We ran r2SCAN + Landauer transport on the fcc Rh(111) / melt-quenched Ti2ON (≈ 10 Å) / fcc Rh(111) trilayer (mean of 3 small samples, listed from the bottom up, close-packed rows parallel, the two leads aligned) (remark: this method missed its lab check on sharp joins of pure metals; a learned potential made the glass) and found that its AR is 6.88 fΩ m².

We ran r2SCAN + Landauer transport on the (30-31)[1-210] STGB in hcp Hf (remark: this method missed its lab check) and found that its AR is 2.95 fΩ m², its average electron reflection coefficient is 60.2 % and its Landauer conductance per unit cross-sectional area is 0.2039 ×10¹⁵ S/m².